{"compound": "MgO", "space_group": "Fm-3m", "system": "B on Mg's site next to Ti on Mg's site, charge -1, spin 1, about Cs symmetry, nucleus: Mg with 6 O at 1.96 to 2.14 Å, 6.64 Å from the atom with the most spin", "method": "r2SCAN on HSE06 geometries", "remark": "the isotropic part lacks core polarization", "isotropic ²⁵Mg hyperfine coupling a [MHz]": -1.47, "axial ²⁵Mg hyperfine coupling b (A∥ = a + 2b) [MHz]": -0.11}